Formula, Space group, Functional, Relative change in optimized cell volume vs. vdW-DF2-B86R (rev-vdW-DF2) [%]
tetragonal Si2W, "I4/mmm, tetragonal", r2SCAN+rVV10, -2.1